W(110) (clean surface), surface W atom (bonded to 10 W, and to As of the adsorbate; 0.1 Å above the adsorbate-free surface's top heavy atom) beside intact adsorbed AsH3, coverage = 0.88/nm2 | RPBE ΔSCF on r2SCAN+rVV10 geometries (remark: its lab check passed, but had no case like this; at best metastable, as a reacted form is lower) | BE(W 4f7/2) relative to the Fermi edge with single-line experimental calibration: 31.07 eV | ΔBE(W 4f7/2) vs. the substrate peak: -0.32 eV
bare cubic TaN(100), distorted, W atom (bonded to 4 N, and to N of the surface) of intact adsorbed W(NtBu)2(NMe2)2, coverage 0.65 per nm² | PBEsol ΔSCF on r2SCAN+rVV10 geometries (remark: its lab check passed, but had no case like this; the thin slab distorts; the surface is metastable, as it has a lower form; the slab is probably too thin, so it may be 0.4 eV off; its calibration, in a metal, may not carry over; at best metastable, as a reacted form is lower; a bond of the surface opens; less sure for a transition metal in a compound) | BE(W 4f7/2) relative to the Fermi edge with single-line experimental calibration: 32.64 eV
unpassivated germanium (100) in the p(2×2) tilted-dimer structure, W atom (bonded to 6 F, and to Ge of the surface) of intact adsorbed WF6, coverage = 0.78/nm2 | r2SCAN ΔSCF on r2SCAN+rVV10 geometries (remark: its lab check passed, but had no case like this; partly dissociated, with a bond stretched by over 18%; its calibration, in a metal, may not carry over; less sure, as electrons probably drifted into a level that the hole pulls down; less sure for a transition metal in a compound) | binding energy E_b of the tungsten 4f7/2 level with respect to the vacuum level of the surface without adsorbates (calibrated to one measured line): 40.54 eV
NH₂/NH-terminated β-Si₃N₄(0001) with 6.0 NH₂ nm⁻² and 6.0 NH nm⁻², W atom (in a molecule with no bond to the surface; bonded to 4 N) of intact adsorbed W(NtBu)2(NMe2)2, coverage = 0.67/nm2 | PBEsol ΔSCF on r2SCAN+rVV10 geometries (remark: its lab check passed, but had no case like this; its calibration, in a metal, may not carry over; less sure for a transition metal in a compound) | binding energy E_b of the tungsten 4f7/2 level with respect to the vacuum level of the surface without adsorbates (calibrated to one measured line): 37.20 eV
unpassivated silicon (100) in the p(2×2) tilted-dimer structure, W atom (in Cl3W; bonded to 3 Cl, and to 4 Si of the surface) of reacted WCl5 (split into Cl3W (on Si) and 2 × Cl (on Si)), coverage = 0.85/nm2 | PBEsol ΔSCF on r2SCAN+rVV10 geometries (remark: its lab check passed, but had no case like this; its calibration, in a metal, may not carry over; other products may be lower; less sure, as electrons probably drifted into a level that the hole pulls down; about the mean of a spin-split line; less sure for a transition metal in a compound) | binding energy E_b of the tungsten 4f7/2 level with respect to the vacuum level of the surface without adsorbates (calibrated to one measured line): 37.20 eV
non-crystalline HfO₂ carrying 6.7 OH per nm² of surface, W atom (bonded to 6 Cl, and to O of the surface) of intact adsorbed WCl6, coverage = 0.84/nm2 | HSE06 ΔSCF on r2SCAN+rVV10 geometries (remark: its lab check passed, but had no case like this; one small patch, and a learned potential made the glass; its calibration, in a metal, may not carry over; at best metastable, as a reacted form is lower; a bond of the surface opens; less sure, as electrons probably drifted into a level that the hole pulls down; less sure for a transition metal in a compound) | binding energy E_b of the tungsten 4f7/2 level with respect to the vacuum level of the surface without adsorbates (calibrated to one measured line): 40.34 eV
Co(0001) (clean surface), W atom (in F4W; bonded to 4 F, and to Co of the surface) of the adsorbed product of the step WF5* → WF4* + F* (earlier: WF6 dissociates at its bond to F), coverage = 1.19/nm2 | PBEsol ΔSCF on r2SCAN+rVV10 geometries (remark: its lab check passed, but had no case like this; its calibration, in a metal, may not carry over; the product may have lower forms; less sure for a transition metal in a compound) | BE(W 4f7/2) relative to the Fermi edge with single-line experimental calibration: 33.55 eV
clean (101̄0)-oriented AlN surface, W atom (in C6O5W; bonded to 6 C, and to Al of the surface) of reacted W(CO)6 (split into C6O5W (on Al and N) and O (on Al)), coverage = 1.08/nm2 | PBEsol ΔSCF on r2SCAN+rVV10 geometries (remark: its lab check passed, but had no case like this; its calibration, in a metal, may not carry over; other products may be lower; less sure for a transition metal in a compound) | binding energy E_b of the tungsten 4f7/2 level with respect to the vacuum level of the surface without adsorbates (calibrated to one measured line): 36.59 eV
hydroxylated (1̄11) face of monoclinic-phase ZrO₂ bearing 4.5 bridging OH groups per square nanometer, W atom (bonded to 6 C) of intact adsorbed W(CO)6, coverage = 0.75/nm2 | HSE06 ΔSCF on r2SCAN+rVV10 geometries (remark: its lab check passed, but had no case like this; its calibration, in a metal, may not carry over; less sure for a transition metal in a compound) | binding energy E_b of the tungsten 4f7/2 level with respect to the vacuum level of the surface without adsorbates (calibrated to one measured line): 37.23 eV